wurtzite AlN (P63mc), defect pair of Zr on the Al site and H at an interstitial site, charge -1, spin 1/2, about Cs symmetry, nucleus: N with 3 Al at 1.84 to 1.85 Å and 1 Zr at 2.20 Å, 2.2 Å from the atom with the most spin by DD-PBE0 on HSE06 geometries -> ¹⁴N isotropic hyperfine coupling constant -1.28 MHz, axial part b of the ¹⁴N hyperfine interaction (A∥ = a_iso + 2b) 1.47 MHz, ¹⁴N nuclear quadrupole coupling constant -0.92 MHz, site spin magnetisation (Voronoi-cell integration) 0.044 electrons